one-shot HSE06 on r2SCAN+rVV10 orbitals and geometries gives a free-standing (101) film of 8 cation layers cut from polar orthorhombic (Pmn21) HfO2 (indexed on a 3.4 × 5.1 × 3.8 Å cell, bare, faces named by its polarization as cut) (remark: not checked against measurements) an E(parent bulk) − E(monoclinic P21/c bulk) of 136.2 meV per cation.
r2SCAN on r2SCAN+rVV10 geometries predicts that a freestanding ZrO2 membrane with (111) faces and 5 cation layers, derived from the polar oIII polymorph (Pca2_1) (polar direction [001], 1×2 periodicity, adsorbed F⁻ (positive face) and F substituting for lattice O (negative face), each at 1 per 92 Å² cell) (remark: not checked against measurements) has an E(parent bulk) − E(monoclinic P21/c bulk) of 50.0 meV per cation and a vacuum level of the positively polarized surface relative to the negatively polarized surface of -0.52 eV.
one-shot HSE06 on r2SCAN+rVV10 orbitals and geometries predicts that a freestanding (100)-oriented antipolar Pbca Hf0.5Zr0.5O2 thin film with a thickness of 3 cation layers (pristine surface, alternating planes of hafnium and zirconium, indexed using lattice parameters 10.0, 5.2 and 5.1 Å) (remark: not checked against measurements) has an E(parent bulk) − E(monoclinic P21/c bulk) of 54.8 meV per cation.